Computed values

| formula | case | functional | remark | average polar displacement of Sr along a [angstrom] | average polar displacement of Sr along b [angstrom] | polar displacement parallel to c averaged over strontium sites [angstrom] |
|---|---|---|---|---|---|---|
| (110)-stacked superlattice of SrO and BaO, both in the sodium chloride structure | alternating layers 1 and 1 cation planes thick, unstressed, P4mm structure, pseudocubic setting with a ≤ b | DFT (LDA) | not checked against measurements; functionals disagree on how polar it is | 0.000 | 0.000 | 0.157 |